Calculated properties

## Σ17(530) Cu grain boundary doped interstitially with S at position 1
PET-MAD (a learned potential) results
segregation energy normalised per defect: -0.739 eV
grain boundary energy per unit area: 0.589 J/m2
grain-boundary free volume: 0.627 angstrom

## C-segregated Σ11(113) GB of Cu (4× cell, interstitial position 1)
PET-MAD (a learned potential, grain ang: 16, relaxed ang: 12) results
segregation energy normalised per defect: -0.712 eV
grain boundary energy per unit area: 0.0762 J/m2
grain-boundary free volume: 0.194 angstrom